First-principles data

Rb2PdSe2 (Immm), (100) surface, 3.8 Å film / HSE06 (remark: doubtful: the run may have ended in a false, metastable or unconverged electronic or spin state) / calculated energy band gap: 0.00 eV